Simulation summary

| compound | space group | system | method | out-of-plane displacement Δz from the bulk site (positive outward) [Å] | displacement parallel to the surface from the ideal bulk site [Å] | partial charge from Bader analysis [e] | closest Al–Al separation [Å] |
|---|---|---|---|---|---|---|---|
| ZrAl3 | I4/mmm | (101) surface, D023 structure, 15.6 Å slab, relaxed in the 1×1 cell, cut between atomic planes 0.49 Å apart, with Al outermost on both sides, on one of the slab's two faces, for the Al atom 0.47 Å below the outermost atom | r2SCAN | -0.11 | 0.16 | -0.21 | 2.567 |